First-principles data

InYPd5AsP (P4mm, no. 99) / PBEsol / enthalpy of formation -0.78 eV per atom
In2MnSn2S6 (C2/m, no. 12) / PBEsol / enthalpy of formation -0.48 eV per atom